[DD-r²SCANH] rhombohedral Li2TlAsI6 [R-3, rhombohedral], +1% uniaxial strain parallel to [0001]: theoretical energy band gap = 3.03 eV